Calculated properties

CdHgSSe in P3m1, +2% biaxial strain in the (0001) plane; DFT (LDA); lattice constant a 4.265 Å; lattice constant c 6.718 Å; density 6.653 g/cm³; mean distance to the nearest neighbour 2.560 Å; shortest distance from Se to its first shell of neighbours 2.619 Å; longest distance from Se to its first shell of neighbours 2.630 Å
cubic CeNi4Cd in #216; DFT-PBE; lowest optical phonon at the zone centre (negative if imaginary) 108.2 cm⁻¹
HfVSe4, sheet, -1% uniaxial strain along a shortest lattice vector; DFT-PBE; net moment 0.2 μB per atom
tetragonal PbSnCdS3 in #107; DFT-PBEsol; volume 23 Å³ per atom